Q: What does DFT (r2SCAN) give for substitutional Rb on the Ba site in BaCaCuO₃ (space group P1̄) (1 out of 6)?
A: The cell length a is 3.888 Å, the unit-cell edge length b is 6.744 Å, the cell length c is 7.211 Å, the average distance from the dopant site to its 7 nearest neighbors is 2.827 Å and the ΔV/V (per-atom volumes) is -0.257 %.

Task: estimate the PBEsol0 result for a neutral vacancy on the S sublattice (next to 3 Zr) in HfZrSSe₃ (space group P3m1) (supercell size: 48 atoms) (remark: doubtful: the moment doesn't fit the electron count, so bands are partly filled on this k-mesh).
Answer: theoretical HOMO-LUMO gap 0.000 eV, total magnetization of the cell 1.5 μB and maximum spin magnetic moment on a single atom 0.169 μB

Task: estimate the DFT (r2SCAN) result for Rb substituting for Ba in BaMgLaRuO6 (space group I-4) (1 in 4) (remark: not the ground state).
Answer: cell length a 5.602 Å, cell length c 8.037 Å, average distance from the dopant site to its 12 nearest neighbors 2.865 Å and ΔV/V (per-atom volumes) -0.413 %

Q: What does r²SCAN+D3(BJ)-ATM+SOC give for a (100) slab of SrAu₃Si₂ (space group C2/m) (14.6 Å thin film) (remark: doubtful)?
A: The density of electronic states g(E) within roughly 0.2 eV on either side of the Fermi level is 0.262 states/eV per atom.

Q: What does HISS give for a (100) film of InGaN₂ (~8 Å slab cut parallel to the {11-20} planes of the hexagonal parent structure)?
A: The CBM depth below vacuum is 4.04 eV.

Task: estimate the DFT-PBEsol result for Te substituting for I in a sheet of Ca2MnI6 (1 in 24).
Answer: theoretical largest energy gap near the Fermi level 0.876 eV and theoretical HOMO-LUMO gap 0.624 eV

Q: What does hybrid DFT (HSE06) give for substitutional In on the Al site (site 2 of 2) in Ga₂AlAs₃ (space group R3) (1 out of 4) (remark: doubtful: it includes the strain energy of another functional's geometry)?
A: The ΔE_sub is 0.65 eV.

Task: estimate the DFT (r2SCAN) result for Pt₄SSe₄Te₃ (space group Pm) (remark: doubtful: it includes the strain energy of another functional's geometry).
Answer: formation enthalpy -0.41 eV atom⁻¹

Q: What does DFT (r2SCAN) give for a neutral vacancy on the P sublattice (site 4 of 4) in Ga₅Al₃N₄P₄ (space group Pm) (supercell size: 32 atoms)?
A: The mean outward NN displacement Δr around the defect is -0.077 Å and the maximum host-atom displacement is 0.559 Å.

Task: estimate the MACE-MPA-0 (machine-learned potential) result for Ni₅Pd₃B₄ (space group Cm).
Answer: G_H 61.59 GPa, isotropic Young's modulus in the Voigt–Reuss–Hill (VRH) scheme 166.4 GPa, highest Γ-point phonon frequency of the simulation cell 507.1 1/cm, ν_H 0.351, longitudinal wave speed c_L in a polycrystal 5.612 km/s and transverse acoustic velocity v_T in polycrystalline form 2.689 km/s

Task: estimate the hybrid DFT (HSE06) result for the (001) surface of LaAs2 (space group P21/c) (10.2 Å film).
Answer: CBM depth below vacuum 3.06 eV

Task: estimate the DFT (r2SCAN) result for Fe₇Co₂PtNi₄ (space group P2/m).
Answer: density of electronic states g(E) within roughly 0.4 eV on either side of the Fermi level 0.692 states/eV per atom, near-E_F spin polarization -62.56 % and maximum spin magnetic moment on a single atom 3.114 μB

Task: estimate the DFT (r2SCAN) result for a (100) slab of Y₂ScTe₂ (space group P4/mbm) (12.0 Å thin film).
Answer: density of electronic states g(E) within roughly 0.2 eV on either side of the Fermi level 1.000 states/eV per atom

Task: estimate the OFR2 result for a (110) slab of B2 ScZn (space group Pm3̄m) (11.7 Å thin film).
Answer: density of electronic states g(E) within roughly 0.2 eV on either side of the Fermi level 0.971 states/eV per atom

Task: estimate the HSE06+D3(BJ) result for P (space group Amm2).
Answer: theoretical largest energy gap near the Fermi level 1.524 eV and theoretical HOMO-LUMO gap 1.524 eV
When P (A17, Cmce) is measured, the band gap is 0.3 eV.

Q: What does optB88-vdW give for substitutional Br on the Se site (site 4 of 5) in Hf₂Zr₂S₃Se₅ (space group P1) (1 out of 10)?
A: The theoretical largest energy gap near the Fermi level is 0.467 eV and the theoretical HOMO-LUMO gap is 0.000 eV.

Q: What does optB88-vdW give for substitutional Mn on the Ni site in KNa₂NiO₂ (space group I4/mmm) (1 out of 5)?
A: The density of electronic states g(E) within roughly 0.4 eV on either side of the Fermi level is 0.391 states/eV per atom, the near-E_F spin polarization is -93.14 %, the total magnetization of the cell is 7.998 μB and the maximum spin magnetic moment on a single atom is 3.678 μB.

Q: What does DFT (r2SCAN) give for substitutional Y on the Zr site in Pb₂ZrTiO₆ (space group Cm) (1 out of 4)?
A: The cell length a is 6.080 Å, the unit-cell edge length b is 5.874 Å, the cell length c is 7.932 Å, the average distance from the dopant site to its 6 nearest neighbors is 2.224 Å and the ΔV/V (per-atom volumes) is 2.534 %.

Q: What does DFT (LDA) give for CsRhSe₂ (space group R3m)?
A: The CBM effective mass is 0.36 mₑ.

Task: estimate the HISS result for Mg2Pd (space group I4/mcm) (remark: doubtful).
Answer: density of electronic states g(E) within roughly 0.2 eV on either side of the Fermi level 0.211 states/eV per atom

Task: estimate the vdW-DF-cx result for a neutral Zr vacancy in ScZr2Zn3 (space group P4/mmm) (24-atom cell, from the pure elements) (remark: doubtful: it includes the strain energy of another functional's geometry).
Answer: E_form 2.40 eV

Q: What does MACE-MPA-0 (machine-learned potential) give for CrCo2 (space group P21/m)?
A: The mean atomic volume is 10.6 Å3/atom.

Q: What does DFT (r2SCAN) give for the (100) surface of LaRhGa3 (space group I4mm) (6.4 Å film)?
A: The mean nearest-neighbour distance is 2.621 Å, the height difference between the highest and lowest nuclei in the film is 4.593 Å and the shortest nearest-neighbor distance is 2.447 Å.

Q: What does DFT-PBEsol give for a neutral Ir vacancy in Fr4IrO4 (space group C2/m) (36-atom cell) (remark: not the ground state)?
A: The mean outward NN displacement Δr around the defect is 0.626 Å and the maximum host-atom displacement is 0.638 Å.

Task: estimate the mBEEF result for a neutral Sr-on-Cs antisite (14-fold site) in Cs2Sr2AsSb (space group P4mm) (24-atom cell, from the pure elements) (remark: doubtful: it includes the strain energy of another functional's geometry).
Answer: E_form 1.18 eV

Task: estimate the DFT-PBEsol result for neutral antisite Ni on the Ga sublattice in Zr₂PdNiCu₂Ga₂ (space group P4̄m2) (32-atom host supercell, chemical potentials taken from the elemental phases).
Answer: E_form 1.14 eV

Q: What does hybrid DFT (HSE06) give for a neutral vacancy on the Pd sublattice (site 3 of 3) in Sr₄PtPd₅P₆ (space group Immm) (32-atom host supercell, chemical potentials taken from the elemental phases) (remark: doubtful: it includes the strain energy of another functional's geometry)?
A: The E_form is 1.37 eV.

Q: What does DFT (LDA) give for a (110) slab of MnRu₂As (space group Fm3̄m) (8.4 Å thin film)?
A: The work function is 4.90 eV.

Q: What does SG4 give for a neutral vacancy on the Si sublattice (site 2 of 3) in NbTi₃Si₃Ge (space group Pm) (supercell size: 32 atoms)?
A: The density of electronic states g(E) within roughly 0.4 eV on either side of the Fermi level is 0.667 states/eV per atom.

Q: What does SCAN+rVV10 give for Mg3Pd (space group P63/mmc) (remark: doubtful: it includes the strain energy of another functional's geometry)?
A: The formation enthalpy is -0.48 eV atom⁻¹.

Task: estimate the sX-LDA result for a (100) slab of CsBeF₃ (space group P2₁2₁2₁) (4.8 Å thin film).
Answer: VBM depth below vacuum 9.60 eV

Q: What does r²SCAN+SOC give for neutral antisite Zn on the Sr sublattice in SrZn₂InGa (space group I4mm) (supercell size: 25 atoms)?
A: The density of electronic states g(E) within roughly 0.4 eV on either side of the Fermi level is 0.338 states/eV per atom.